First-principles data

amorphous SiO2 surface bearing 4.1 OH groups per nm², hexanethiol adsorbed, A = 1.45 nm², P = 10 Pa by transition-state theory on optB88-vdW//r2SCAN+rVV10 (remark: not checked against measurements; one patch of a glass that a learned potential made; the slab has a lower form) → log10 of the equilibrium fractional coverage by the intact molecule at 250 °C, ignoring reactions -2.3